1. low quartz (SiO2), native Si interstitial (Si_{i}), charge +4, C1 symmetry, local vibrational mode: the only one found about its light atoms, mostly of atoms other than the defect's Si, in a phonon gap: DFT-r2SCAN (remark: its lab check passed, but had no case like this; further local modes may be missing) mode frequency (harmonic) 935 cm^-1